Calculated properties

formula  symmetry  theory  remark  ΔE_f [eV atom⁻¹]  experiment
Sr2Au4ZnGaIn2  #21  hybrid DFT (HSE06)  -  -0.5  -
Pd5Ge (palladium germanide)  #12  hybrid DFT (HSE06)  -  -0.4  -
Mo-Ta-W compound MoTa2W3  #38  DFT (r2SCAN)  -  -0.1  -
MgO (magnesium oxide)  #216  RPA@r²SCAN  -  -2.9  MgO (periclase, Fm-3m): formation enthalpy -601.7 kJ/mol (298 K, coarse crystals)
Hf-Nb-Mg-In compound Hf4Nb4MgIn  #65  mBEEF  doubtful: it includes the strain energy of another functional's geometry  -0.1  -
Ti-Ni-Li compound TiNi3Li2  #123  DFT (r2SCAN)  -  -0.1  -
NaTlO (sodium thallium oxide)  #166  DFT (LDA)  -  -1.1  -
Pt5SiP  #123  BLYP  doubtful: it includes the strain energy of another functional's geometry  -0.1  -
BAl3N3Sb  #156  hybrid DFT (HSE06)  doubtful: it includes the strain energy of another functional's geometry  -0.6  -
Ta2ZrC2Si  #107  PET-MAD-S 1.6 (machine-learned potential)  -  -0.4  -
Y2Sc2As3S  Cmmm  WC  doubtful: it includes the strain energy of another functional's geometry  -1.6  -
BaSr2NiSi2O8  P-3m1  r²SCAN+rVV10  -  -3.0  -
BeHgCdTe3  Imm2  SevenNet-0 (machine-learned potential)  -  -0.3  -
AlB3AsSb3  #25  DFT-PBEsol  -  0.3  -
LaNi2Ge  R-3m  rSCAN  doubtful: it includes the strain energy of another functional's geometry  -0.6  -
MgPo  #216  DFT-PBEsol  -  -0.6  -
MgZnCd2Te4  Cm  PET-MAD-S 1.6+D3(BJ) (machine-learned potential)  -  -0.7  -
Sc-Mn-Ni compound ScMnNi4  #216  DFT (r2SCAN)  -  -0.4  -
ScNbO4 (scandium niobium oxide)  #216  hybrid DFT (HSE06)  -  -3.1  -
Sr2Rh  Fm-3m  hybrid DFT (HSE06)  doubtful: it includes the strain energy of another functional's geometry  -0.1  -
SnGe5S2Te4  #8  DFT (r2SCAN)  -  -0.1  -
NaLiTe  P42/mmc  hybrid DFT (HSE06)  -  -1.1  -
Cu3PSe4  #215  vdW-DF3-opt1  -  -0.1  -
Ba3ZnN2O  #123  DFT (r2SCAN)  -  -1.3  -
SnInBiSe (tin indium bismuth selenide)  #156  DFT (LDA)  doubtful: it includes the strain energy of another functional's geometry  -0.2  -
ZnAlBTe4  #82  DFT (r2SCAN)  -  -0.2  -
TlInPBi  #9  DFT (r2SCAN)  -  0.0  -
WTiSi2 (tungsten titanium silicide)  #11  optB88-vdW  -  -0.3  -
Zr-Nb-Al compound ZrNbAl6  #65  DFT-PBEsol  -  -0.4  -
Ir-Rh-Cd-Al compound IrRhCdAl  #216  DFT (r2SCAN)  -  -0.5  -
Zr2CO  #160  DFT (LDA)  -  -2.0  -
Cu2As (copper arsenide)  #225  hybrid DFT (HSE06)  -  0.0  -